Compound & Space group & System & Method & Remark & Result \\
\hline
Ag6 Ba2 La1 & - & (10$\bar{1}$0)-oriented slab, film thickness ca. 7 Å, Miller–Bravais indices {11-20} in the hexagonal parent, Cd substitution at the outermost Ag positions & DFT (LDA) & - & workfunction 3.44 eV \\
Al2 Cu3 Sc1 Se8 Si1 & #81 & - & AM05 & doubtful: it includes the strain energy of another functional's geometry & ΔE$_{f}$ -0.63 eV per atom \\
Cu4 Zn3 & #148 & Ga$_{Zn}$, 1/12 substitution & DFT-PBEsol & - & density of states N(E) averaged over approximately E$_{F}$ ± 0.4 eV 0.265 states/eV per atom \\
ordered CaSn$_{0.5}$Ge$_{0.5}$Se$_{2}$ & #10 & V$_{Ge}^{0}$, 32-atom simulation cell & DFT (r2SCAN) & - & mean radial shift ⟨Δr⟩ of the defect's first neighbours (negative if inward) 0.116 Å; maximum host-atom displacement 0.290 Å \\